Computed values

Formula	System	Theory	Remark	Stable defect charge at E<sub>F</sub> = E<sub>V</sub> of 1L-MoS<sub>2</sub> [e]	Thermodynamically stable charge state q at E<sub>F</sub> = E<sub>c</sub> of monolayer MoS<sub>2</sub> [e]
an S vacancy with added F near the interface of amorphous HfO2 on monolayer MoS2	1.5 Å into the monolayer MoS2 from interface 1	HSE06+D3(BJ)	one site in one model; shallow levels aren't counted	1	-1
substitutional S on the O site near the interface of amorphous Al<sub>2</sub>O<sub>3</sub> on monolayer MoS<sub>2</sub>	a-Al<sub>2</sub>O<sub>3</sub> side, 6.6 Å from interface 1, site with 3 Al nearest neighbors	r2SCAN+rVV10	one site in one model; shallow levels aren't counted; includes a wider rearrangement of the stack	2	0.00